First-principles data

## Cs3TaSnAs4 (space group C2/m)
r²SCAN results
average volume per atom: 42.6 A^3/atom

## KNbMoO6 (space group Cm)
r²SCAN results
average volume per atom: 14.0 A^3/atom

## PdBrCl (space group P-1)
optB86b-vdW results
average volume per atom: 25.2 A^3/atom

## MoBe22 (space group Fd-3m)
r²SCAN results
average volume per atom: 8.4 A^3/atom